| Crystal | Symmetry | Functional | Energy of formation [eV/atom] |
|---|---|---|---|
| Ga$_2$Al$_2$N$_3$P | R3m, no. 160 | DFT (r2SCAN) | -0.82 |